Simulation summary

C₈H₈Ag₂N₆O₇S [Cc]
functional: HSE06
theoretical smallest direct band-gap energy Eg,dir: 3.22 eV
theoretical E_gap with SO coupling: 3.17 eV

SmPSe₄ [P1̄]
functional: r2SCAN+rVV10 shifted to the HSE06 gap
n(589 nm) at 14° from c: 2.64
n (λ = 589 nm, E at 7° to b): 2.77
refractive index n at 16° from [100] (λ = 589 nm): 2.87

Nb₂VSe₄ [C2/m]
functional: r2SCAN
Nb 4d projected DOS at the Fermi level (states/eV per Nb atom): 0.54
V 3d projected DOS at the Fermi level (states/eV per V atom): 0.60
Se 4p projected DOS at the Fermi level (states/eV per Se atom): 0.097

MgZnNI [Pnma]
functional: r2SCAN
electron effective mass along b: 0.20 m₀
effective mass of electrons along the crystallographic c axis: 0.27 m₀
me* along a: 0.32 m₀

Sc₄RuPd [P4/mmm]
functional: r2SCAN
Sc 3d projected DOS at the Fermi level (states/eV per Sc atom): 0.87
Ru 4d projected DOS at the Fermi level (states/eV per Ru atom): 0.29
Pd 4d projected DOS at the Fermi level (states/eV per Pd atom): 0.19

La4Au2In5 [P2/m]
functional: r2SCAN
imaginary part of the interband dielectric function at 0.5 eV: 73
imaginary part of the interband dielectric function at 0.75 eV: 52
imaginary part of the interband dielectric function at 1 eV: 34
imaginary part of the interband dielectric function at 1.25 eV: 28
imaginary part of the interband dielectric function at 1.5 eV: 24
imaginary part of the interband dielectric function at 2 eV: 17

Mn₃Ni₁₂Cu [P4/mmm]
functional: r2SCAN
remark: metallic, and in good metals electrons carry most of the heat
bulk-to-shear modulus ratio: 2.02
longitudinal acoustic velocity: 6.08 km/s
transverse speed of sound: 3.32 km/s
mean sound speed: 3.70 km/s
Debye temperature: 495 K
minimum lattice thermal conductivity: 1.4 W/mK

Na3Ba(O2)4 [I4/mmm]
functional: r2SCAN
imaginary part of the interband dielectric function at 3 eV: 0.00
imaginary part of the interband dielectric function at 5 eV: 3.1